Calculated properties

PET-OMAD-S (machine-learned potential) predicts that VNb2ZrN4 (Pmm2) has a Hill shear modulus of 149.4 GPa, a Young's modulus (Voigt–Reuss–Hill average) of 381.2 GPa and a Voigt-Reuss-Hill Poisson ratio ν_VRH of 0.276.
r2SCAN meta-GGA gives the MgCaSi2P4 (100) surface (I-4) (6.3 Å film) an electron affinity (EA) of 5.45 eV.
r2SCAN meta-GGA predicts that a Ge_In center in a sheet of InS (1 in 18) has an energy of substitution of 1.93 eV.
HSE06 hybrid DFT gives Pt substituting for Si in orthorhombic MgSiN2 (Pna21) (1 in 8) a cell parameter a of 5.361 Å, a lattice constant b of 6.465 Å, a lattice parameter c of 5.034 Å, an average distance from the dopant site to its 4 nearest neighbors of 2.009 Å and a relative change in volume per atom of 3.160 %.
rSCAN gives ordered AlP0.5As0.5 (I-42d) an enthalpy of formation of -0.70 eV/atom.
r2SCAN meta-GGA gives InTi4N (P21/m) a density of states N(E) averaged over approximately EF ± 0.4 eV of 0.833 states/eV per atom.
optPBE-vdW predicts that Au5CuSn6 (P-31m) (remark: doubtful: it includes the strain energy of another functional's geometry) has an enthalpy of formation of -0.11 eV/atom.
r2SCAN meta-GGA gives the Os2YSi2 (100) surface (I4/mmm) (4.1 Å film) a density of states N(E) averaged over approximately EF ± 0.2 eV of 0.922 states/eV per atom.
DFT-LDA gives As substituting for S (site 3 of 5) in Hf3S5Te (P3m1) (1 in 20) a density of states N(E) averaged over approximately EF ± 0.4 eV of 0.210 states/eV per atom.
DFT-LDA gives the (010) surface of CdGePAs (Cc) (4.1 Å film) a calculated direct gap Eg,dir of 1.048 eV.
DFT (PBEsol) predicts that a neutral V_In center (site 2 of 2) in ordered In0.75Al0.25P (I-42m) (32-atom cell) (remark: doubtful) has a M_tot per cell of 0.183 μ_B and a largest on-site spin moment of 0.020 μ_B.
vdW-DF3-opt2 predicts that the AgYBaSe3 (110) surface (Cmcm) (12.1 Å film) has an electron affinity (EA) of 3.42 eV.
optB86b-vdW gives YMn2B2 (I4/mmm) a density of states N(E) averaged over approximately EF ± 0.4 eV of 0.754 states/eV per atom, a spin polarization near the Fermi level of 11.92 % and a largest on-site spin moment of 1.560 μ_B.
r2SCAN meta-GGA gives an Au_Ni center in NiRhP (P4/nmm) (1 in 8) a cell parameter a of 3.536 Å, a lattice parameter c of 5.897 Å, an average distance from the dopant site to its 12 nearest neighbors of 2.611 Å and a relative change in volume per atom of 3.765 %.
r2SCAN meta-GGA gives a Ge_Ga center (site 1 of 2) in Ga2ZnIr4Fe (P4/mmm) (1 in 8) (remark: doubtful: the average over energy may be far from the value at the Fermi level itself, and can even change the other way) a density of states N(E) averaged over approximately EF ± 0.4 eV of 0.217 states/eV per atom and a spin polarization near the Fermi level of -5.38 %.
BEEF-vdW predicts that a Hg_In center in ordered Sc0.5In0.25Ga0.25N (R3m) (1 in 4) has a M_tot per cell of 0.951 μ_B and a largest on-site spin moment of 0.120 μ_B.